Task: estimate the LAK on r2SCAN geometries result for a Ga atom (bonded to 4 O; 2.90 Å from the defect) at an O vacancy holding one H (charge -1; as H on metal; the missing O was bonded to 2 In, 1 Ga and 1 Zn; nearest metals Zn at 1.7 Å, Ga at 1.7 Å, In at 2.0 Å, In at 2.3 Å and Zn at 3.2 Å) in amorphous InGaZnO4 generated with a cooling rate of 3 K/ps (remark: such values missed their lab check; a learned potential made the glass; it may ionize in a larger cell; metals trap two of the electrons, and in HSE06 such forms are almost never as stable as charge +1).
Answer: ⁷¹Ga quadrupole coupling C_Q (eQV_zz/h) -18.6 MHz